- PbY6Ge3Si4 [P1, no. 1]: PET-OMAD-S (machine-learned potential) shear modulus (Hill average) 38.93 GPa, Young's modulus (Hill average) 100.4 GPa, highest zone-centre vibration of the computed cell 408.7 cm⁻¹, Poisson's ratio (Hill average) 0.290, longitudinal speed of sound in a polycrystal 4.718 km/s, transverse speed of sound in a polycrystal 2.566 km/s
- InSbSeTe2 [R-3m]: HSE06+D3 calculated smallest direct gap 0.679 eV
- Ag2FeSnS4 [Fmm2], Ge substituting for Sn, 1 in 4: PBEsol substitution energy 0.17 eV
- TiPtGa [P63/mmc], Zr substituting for Ti, 1 in 12: r²SCAN lattice constant a 4.390 Å, lattice constant c 5.535 Å, mean distance from the doped site to its 14 nearest neighbours 2.914 Å, change in volume per atom 1.198 %
- BaGe7As6P6 [P-1]: r²SCAN (remark: doubtful) hole mass (harmonic mean over directions) 0.426 m_e
- Ga2RaBr6 [R3, no. 146], 2D sheet, 4 monolayers: r2SCAN+D3(BJ)+SOC (remark: doubtful) ionization energy 6.99 eV
- NpOI [P4/nmm, no. 129], 2D sheet, 1L: r2SCAN+D3(BJ) cleavage energy 0.33 J/m2
- Ti5MgN6 [C2/m, no. 12]: SevenNet-0 (machine-learned potential) bulk modulus 256 GPa
- AlCd2AgO4 [I-42m, no. 121], (100)-oriented surface, film thickness 10.1 Å: r²SCAN electron affinity 6.07 eV
- lithium aluminum molybdate (LiAlMo2O8) [P-1, no. 2], substitutional W impurity at the Mo site (W(Mo)) (site 1 of 2), 1-in-8 replacement: LDA (remark: doubtful: it includes the strain energy of another functional's geometry) substitution energy -0.62 eV
- BaPtZn [P63/mmc], Rb substituting for Ba, 1 in 8: r²SCAN lattice constant a 4.412 Å, lattice constant c 9.299 Å, mean distance from the doped site to its 12 nearest neighbours 3.484 Å, change in volume per atom 0.221 %
- Al3ZnHf2 [R-3m, no. 166]: PBEsol volume 16.6 Å³/atom
- ordered In0.5Ga0.5As [P-4m2, no. 115], (100)-oriented surface, film thickness 10.4 Å: HSE06 mean distance to the nearest neighbour 2.517 Å, distance between the film's outermost nuclei 8.909 Å, shortest distance between two atoms 2.435 Å
- Ca2LiNa3N2I2 [Fmmm, no. 69], substitutional Sb impurity at the Ca site (Sb(Ca)), 1-in-6 replacement: HSE06@PBE calculated widest gap near the Fermi level 1.125 eV, calculated gap between filled and empty levels 1.125 eV, net spin moment of the cell 0.997 μB, largest spin moment on one atom 0.156 μB
- Mo4Nb [I4/m, no. 87], substitutional Zr impurity at the Nb site (Zr(Nb)), 1-in-5 replacement: HSE06 (remark: doubtful: it includes the strain energy of another functional's geometry) substitution energy 0.48 eV
- TaTiSr2O6 [Fm-3m, no. 225], substitutional Rb impurity at the Sr site (Rb(Sr)), 1-in-8 replacement: PBEsol (remark: doubtful) substitution energy 1.57 eV